{"formula": "clean (111) surface of copper in comparison with amorphous SiO2 bearing 4.1 OH per square nanometer", "case": "initial uptake of tetrakis(dimethylamido)zirconium after the inhibitor acetic acid (100 Pa; a layer with a one-molecule gap in each cell wherever it stays), precursor at 10 Pa", "xc": "transition-state theory on optB88-vdW//r2SCAN+rVV10 (no better than guessing on published processes)", "remark": "r2SCAN+rVV10 missed its lab check on sticking probabilities; first steps on ideal surfaces, not a film's selectivity; one patch of a glass that a learned potential made; the slab has a lower form; this approach missed its lab check on selectivity; uptake on Cu(111) is rough; uptake on SiO2 is rough", "log10 of the ratio of the uptake rate on Cu(111) to that on SiO2 at 150 °C": -1.4}